Calculated properties

* ε-TaN(10-11) surface reaction Ta(CH3)3Cl2(ad) + H(ad) → Ta(CH3)3Cl(ad) + HCl(ad) (N termination): r²SCAN+rVV10//rev-vdW-DF2 (remark: the same calculation in rev-vdW-DF2 missed its lab check; a much lower path may exist; only an estimate, as no saddle converged; a reactant or product has no intact minimum) transition-state energy relative to the separately adsorbed reactants 2.81 eV
* NH3* + O* -> NH2* + OH* on Al/Cu-terminated θ CuAl2 (101): rev-vdW-DF2 (remark: this method missed its lab check; the surface itself rearranges) transition-state energy relative to the separately adsorbed reactants 0.70 eV
* reaction of Al(N(CH3)2)3* with ZrBr4* to Al(N(CH3)2)3Br* + ZrBr3* on the Al-terminated (110) face of D023 ZrAl3: rev-vdW-DF2 (remark: this method missed its lab check) transition-state energy relative to the separately adsorbed reactants 1.38 eV
* reaction Ru(CH2CHCH2)2(cod)* + O* → Ru(CH2CHCH2)(cod)* + CH2CHCH2O* on Ru(0001) precovered with 7.5 O per nm², 1.59 nm² cell, cod: 1,5-cyclooctadiene: r²SCAN+rVV10//rev-vdW-DF2 (remark: the same calculation in rev-vdW-DF2 missed its lab check on clean surfaces' barriers; the barrier may be too high, as the path starts above the reactants' lowest state; only an estimate, as no saddle converged) transition-state energy relative to the separately adsorbed reactants 1.82 eV
* the reaction ZrBr* + H* → Zr* + HBr* on Si-terminated ZrSi2(021) (axes c < a < b): RPBE//rev-vdW-DF2 (remark: the path's real top is probably higher; probably too high; only an estimate, as no saddle converged; the top lies below the separated reactants or products) transition-state energy relative to the separately adsorbed reactants 2.57 eV
* reaction CoCl2* + SiCl3* → CoCl* + SiCl4* on the Co/Si-terminated CoSi2(110) surface: optB88-vdW//rev-vdW-DF2 (remark: the same calculation in rev-vdW-DF2 missed its lab check; the saddle is only one stage's, and another may be higher; a much lower path may exist; DFT didn't follow the whole path) transition-state energy relative to the separately adsorbed reactants 2.07 eV
* elementary step *PtF6 + *Si(CH3)3 → *PtF5 + *SiF(CH3)3 on the Pt(111) surface: r²SCAN+rVV10//rev-vdW-DF2 (remark: the same calculation in rev-vdW-DF2 missed its lab check; the saddle is only one stage's, and another may be higher; a lower minimum lies just before the saddle; DFT didn't follow the whole path) transition-state energy relative to the separately adsorbed reactants 0.70 eV
* reaction Mo(NH2)Cp2* + H* → Mo(NH2)(Cp)* + CpH* on Mo/N-terminated β-Mo2N(001): rev-vdW-DF2 (remark: this method missed its lab check; an adsorbate's ring lies on the surface, and has nearly left its metal; only an estimate, as no saddle converged) transition-state energy relative to the separately adsorbed reactants 1.93 eV
* the reaction Co(acac)3* + H* → Co(acac)2* + Hacac* on Co/Si-terminated CoSi(100) precovered with 10.2 H per nm², 1.56 nm² cell, Hacac: acetylacetone (enol), acac: acetylacetonate: RPBE//rev-vdW-DF2 (remark: the barrier may be too low, as DFT didn't follow the whole path; DFT didn't follow the whole path) transition-state energy relative to the separately adsorbed reactants 2.83 eV
* surface reaction HfCl4* + SiCl3* → HfCl3* + SiCl4* on the Si-terminated HfSi(210) surface (axes b < c < a): RPBE//rev-vdW-DF2 (remark: further bonds break past the saddle) transition-state energy relative to the separately adsorbed reactants 2.14 eV
* elementary step *Al(CH3)3 + *WO2Cl2 → *Al(CH3)3Cl + *WO2Cl on the W(110) surface: optB88-vdW//rev-vdW-DF2 (remark: the same calculation in rev-vdW-DF2 missed its lab check; a pose with a barely broken bond is lower; close to its periodic image, so may depend on the cell's size; only an estimate, as no saddle converged; further bonds break past the saddle) transition-state energy relative to the separately adsorbed reactants 1.80 eV
* surface reaction of adsorbed TiF4 with adsorbed H, giving adsorbed TiF3 and HF, on Si-terminated C54-TiSi2(111) carrying 17.6 pre-adsorbed H per nm², surface cell area 1.36 nm²: rev-vdW-DF2 (remark: this method missed its lab check on clean surfaces' barriers; the surface itself rearranges; the layer has a lower arrangement that the search missed; the barrier may be too high, as the path starts above the reactants' lowest state; the layer rearranges into a higher form than its reference, and a lower one may exist; the search may have missed a lower arrangement of the layer; may include a further rebuilding of the surface; a lower path, on which other bonds change too, may exist; the barrier may be too low, as DFT didn't follow the whole path) transition-state energy relative to the separately adsorbed reactants 2.83 eV